At the r2SCAN level, AlCaZn in Pnma, no. 62 shows a cell volume per atom of 21.4 Å3/atom.
According to HSEsol, MgNaSb in P4/nmm, no. 129 has a theoretical energy gap of 1.59 eV.
According to r²SCAN+rVV10, Te2TlY in P-3m1, no. 164 has a shear modulus of 19.3 GPa and a modulus of elasticity of 48.9 GPa.
According to r2SCAN, BaPtCd in Pnma has a total magnetic moment per atom of 0.00 μB/atom.
At the optB86b-vdW level, CsSbSe3 in P-1, no. 2 shows a total magnetic moment per atom of 0.00 μB/atom.
According to r2SCAN, CaY2SnTe2 in P-3m1 has a theoretical energy gap of 0.00 eV.
According to PBE, As4FeTa in Cm, no. 8 has a largest site-resolved magnetic moment of 1.33 Bohr magnetons, a magnetic polarization J of 0.00 T, an abs(P(E_F)) of 0.0 % and a FM stabilisation energy against the most favourable competing order of -15 meV per magnetic atom.
At the PBE level, F4FeTl in P21/c, no. 14 shows a formation energy from the elements of -2.09 eV per atom.
At the PBE level, AlCu2Ti in Fm-3m, no. 225 shows a bulk modulus B of 136 GPa.
At the HSEsol level, AgCl4Cu3 in I-42m, no. 121 shows a theoretical energy gap of 2.10 eV.
At the r2SCAN level, AlFe3TaTi in P63mc, no. 186 shows a cell volume per atom of 13.5 Å3/atom.
At the r2SCAN level, BaGdH6Rb in P-6, no. 174 shows a density of 4.57 g/cm3, an energy above the convex hull of competing phases of 17 meV atom⁻¹ and an atomisation energy per atom of 2.86 eV per atom.